1. the Si vacancy on Lu/Si-terminated CrB-type LuSi(001), ideal cut: PBEsol + transition-state theory with r²SCAN vibrations (remark: the same calculation in r2SCAN missed its lab check on pure metals' adatoms; this ideal face wouldn't be stable in equilibrium) log10 of the defect diffusivity along [100] in cm²/s at 300 °C -13.8, decimal logarithm of the thickness-weighted surface mass diffusivity δD in cm³/s at 100 °C, [100] direction, in the stoichiometric crystal -41.6, decimal logarithm of the thickness-weighted surface mass diffusivity δD in cm³/s at 300 °C, [100] direction, in the stoichiometric crystal -30.5, decimal logarithm of the thickness-weighted surface mass diffusivity δD in cm³/s at 400 °C, [100] direction, in the stoichiometric crystal -27.4
2. Al3Hf(112) surface Al vacancy (D022, Al-terminated), surface atoms displaced to the lowest-energy structure found in the as-cut cell: r²SCAN + transition-state theory with r²SCAN vibrations (remark: this method missed its lab check on pure metals' adatoms; its lowest form is Hf vacancy plus Hf on Al's site) decimal logarithm of the defect diffusivity in cm²/s for surface migration across [11-1] at 300 °C -10.1, log10 of the surface mass-transport diffusivity δD (cm³/s) at 100 °C across [11-1], stoichiometric crystal -35.4, log10 of the surface mass-transport diffusivity δD (cm³/s) at 300 °C across [11-1], stoichiometric crystal -26.4, log10 of the surface mass-transport diffusivity δD (cm³/s) at 400 °C across [11-1], stoichiometric crystal -24.0
3. Al3 Li1 (No. 221), Al–vacancy pair on the Li sublattice: PBEsol + transition-state theory with r²SCAN vibrations (remark: the same calculation in r2SCAN missed its lab check on diffusion in compounds) lg D of the migrating defect, D in cm² s⁻¹, 300 °C -11.6
4. Al1 Cu1 (No. 12), Cu self-interstitial (Cu(i)), unit cell angle β = 125°: RPBE + transition-state theory with r²SCAN vibrations (remark: the same calculation in r2SCAN missed its lab check on diffusion in compounds; the path runs obliquely to this direction) base-10 logarithm of the a-axis defect diffusivity in cm²/s at 300 °C -13.6
5. Cu self-adatom on fcc Cu(331), bulk-terminated surface: r²SCAN + transition-state theory with r²SCAN vibrations (remark: this method missed its lab check) log10 of the defect diffusivity along [-110] in cm²/s at 300 °C -5.7, lg(δD) for surface mass transport along [-110], δD in cm³/s, T = 100 °C -19.7, lg(δD) for surface mass transport along [-110], δD in cm³/s, T = 300 °C -16.4, lg(δD) for surface mass transport along [-110], δD in cm³/s, T = 400 °C -15.5
6. Nb1 Si2 (No. 180), Si self-interstitial (Si(i)): RPBE + transition-state theory with r²SCAN vibrations (remark: the same calculation in r2SCAN missed its lab check on diffusion in compounds) log₁₀ of the defect's own diffusivity parallel to c (cm²/s, not multiplied by defect concentration) at 300 °C -5.8
7. Al self-adatom on fcc Al(331), bulk-terminated surface: RPBE + transition-state theory with r²SCAN vibrations (remark: the same calculation in r2SCAN missed its lab check) log10 of the defect diffusivity along [-110] in cm²/s at 300 °C -5.8, lg(δD) for surface mass transport along [-110], δD in cm³/s, T = 100 °C -18.3, lg(δD) for surface mass transport along [-110], δD in cm³/s, T = 300 °C -15.4, lg(δD) for surface mass transport along [-110], δD in cm³/s, T = 400 °C -14.6
8. Zr adatom on Al-terminated D023 Al3Zr(112), non-reconstructed surface, lowest-γ termination: RPBE + transition-state theory with r²SCAN vibrations (remark: the same calculation in r2SCAN missed its lab check on pure metals' adatoms; uses lower magnetic states in which it wasn't relaxed) log10 of the defect diffusivity along [-110] in cm²/s at 300 °C -8.8, decimal logarithm of the thickness-weighted surface mass diffusivity δD in cm³/s at 100 °C, [-110] direction, in the stoichiometric crystal -42.6, decimal logarithm of the thickness-weighted surface mass diffusivity δD in cm³/s at 300 °C, [-110] direction, in the stoichiometric crystal -31.3, decimal logarithm of the thickness-weighted surface mass diffusivity δD in cm³/s at 400 °C, [-110] direction, in the stoichiometric crystal -28.2